Computed values

TASK gives ordered Mg0.5Cd0.5SiP2 in I-4 a theoretical energy difference ΔEg between the smallest direct and fundamental band gaps in TASK of 0.00 eV. TASK gives As4Ga4HgSe in R3m a theoretical energy difference ΔEg between the smallest direct and fundamental band gaps in TASK of 0.00 eV.